Calculated properties

[r2SCAN meta-GGA] SbAuNiSn (space group P3m1): ΔH_f = -0.2 eV/atom
[MACE-MPA-0 (machine-learned potential)] PbSc2GeO6 (space group R3) (remark: without LO-TO splitting): highest phonon wavenumber at q = 0 (without LO–TO splitting) = 634 1/cm
[GGA-PBEsol] YFeOSe2 (space group C2/m): ΔH_f = -1.6 eV/atom
[PET-OMAD-S (machine-learned potential)] Ca3Sr3As4P2 (space group P-62m) (remark: without LO-TO splitting): highest phonon wavenumber at q = 0 (without LO–TO splitting) = 423 1/cm
[r²SCAN+SOC] La3SbBiAs (space group C2/c) (remark: doubtful: it includes the strain energy of another functional's geometry): energy relative to the composition-weighted average of La3SbAs2 and La3SbBi2 in their Immm forms = 15.25 meV/atom
[r²SCAN+D3(BJ)] ordered SiS0.5Te1.5 (space group Cm) (remark: without LO-TO splitting): highest phonon wavenumber at q = 0 (without LO–TO splitting) = 522 1/cm
[PET-OMAD-S (machine-learned potential)] ordered Ba0.25Sr0.75ZnIn (space group Pm): average volume per atom = 26 Å³ per atom
[MACE-MPA-0 (machine-learned potential)] YPdHgGe2 (space group I-4m2): average volume per atom = 20 Å³ per atom
[PET-OMat-S (machine-learned potential)] Nb2VCN2 (space group Cm): lowest zone-center optical phonon frequency (negative if imaginary) = 215.2 1/cm
[r2SCAN meta-GGA] HfIrPdIn (space group F-43m): calculated bandgap energy = 0.0 eV
[r2SCAN meta-GGA] L10 MnPd, (001) plane strained biaxially by +1%, remaining dimensions unchanged: density of states N(E) averaged over approximately E_F ± 0.4 eV = 0.322 states/eV per atom, highest Γ-point phonon frequency of the simulation cell = 203.3 1/cm, largest single-site spin moment (m_max) = 4.281 μ_B, E(ε) − E(0) = 2.496 meV/atom, mean biaxial stress (tension positive) = 2.615 GPa [lab value: unstrained MnPd (CuAuI type, P4/mmm): ordered moment = 4.4 μB (for Mn, 298 K, neutron diffraction)]
[r²SCAN+SOC] NaLi2F3 (space group Immm): average electron effective mass = 0.68 m₀
[r²SCAN+rVV10] Pd4Ga (space group Cmmm): average volume per atom = 16 Å³ per atom
[HSE03] TiMoS3Se (space group Cm), on the lattice of TiZrS3Se: largest single-site spin moment (m_max) = 1.656 μ_B
[BLYP] ordered CaCd1.5Zn0.5O3 (space group C2): average volume per atom = 20 Å³ per atom
[mBEEF] LaLuCN2O2 (space group P3m1) (remark: doubtful): hole effective mass (harmonic mean over directions) = 1.587 m₀
[r2SCAN meta-GGA] Na2ZnPbSeS3 (space group Cm) (remark: doubtful): average high-frequency dielectric constant = 5.506, orientationally averaged refractive index in the long-wavelength limit = 2.347
[HSE06 hybrid DFT] Ta3Ti3N4 (space group P4mm), cell parameters taken from Ta3W3N4: calculated bandgap energy = 0.0 eV
[TPSSh] ordered Mg0.5Zn0.5O (space group P63mc), under 3 GPa pressure: calculated bandgap energy = 2.7 eV [lab value: Mg0.5Zn0.5O (alloy): band gap = 4.5 eV (film)]
[AM05] Ca4TeSe3 (space group Pm-3m): ΔH_f = -1.9 eV/atom
[AM05] RuCu2Al2 (space group P3m1): density of states N(E) averaged over approximately E_F ± 0.2 eV = 0.456 states/eV per atom
[mTASK] cubic ZnTe, (111) in-plane biaxial strain of +0.75%: calculated bandgap energy = 2.5 eV [lab value: unstrained ZnTe (F-43m): band gap = 2.2 eV (approximate)]
[r2SCAN meta-GGA] TaV2 (space group I4/mmm): resistivity ρ at 300 K = 37 μΩ·cm
[SevenNet-0 (machine-learned potential)] ZnAgCl3 (space group P-31m): elastic stiffness constant C11 = 50.09 GPa, elastic stiffness constant C12 = 33.71 GPa, elastic stiffness constant C13 = 1.90 GPa, elastic stiffness constant C33 = 4.74 GPa, elastic stiffness constant C44 = -0.23 GPa
[AM05] Ta2TiCN2 (space group Ama2): density of states N(E) averaged over approximately E_F ± 0.4 eV = 0.419 states/eV per atom
[vdW-DF2] SrLaPt2P2 (space group P-3m1): density of states N(E) averaged over approximately E_F ± 0.2 eV = 0.219 states/eV per atom
[HSE06 hybrid DFT] ordered Ba0.5Sr0.5O2 (space group Cmmm), (100) in-plane biaxial strain of +1%: calculated minimum direct band gap = 4.238 eV
[r2SCAN meta-GGA] SnCo3Ge2 (space group P6/mmm): cell parameter a = 5.122 Å, lattice parameter c = 3.777 Å, calculated density = 8.528 g/cm3, mean distance to the closest neighbouring atom = 2.426 Å
[HSE06 hybrid DFT] Cd3HgS3Se (space group Pm): average volume per atom = 26 Å³ per atom
[DFT-LDA] AlTaO4 (space group Cmmm) (remark: without LO-TO splitting): highest phonon wavenumber at q = 0 (without LO–TO splitting) = 859 1/cm
[GGA-PBEsol] CsLi2As (space group Pmmn), cell parameters taken from CsLi2Sb: calculated bandgap energy = 0.5 eV
[SevenNet-l3i5 (machine-learned potential)] YNi2Zn3 (space group P6/mmm): lowest zone-center optical phonon frequency (negative if imaginary) = 66.12 1/cm